Computed values

When the saddle point for the gas-phase NbF5 + HBr → NbBrF4 + HF protonolysis reaction (on the singlet potential energy surface) is calculated with ωB97X-D3(BJ), the r(Nb–F) for the bond being broken is 2.06 angstrom, the Nb–F Mayer BO (bond being broken) is 0.51, the r(H–Br) for the bond being broken is 1.64 angstrom, the H–Br Mayer BO (bond being broken) is 0.56, the forming Nb–Br bond length is 2.74 angstrom and the Nb–Br Mayer bond order (forming bond) is 0.58.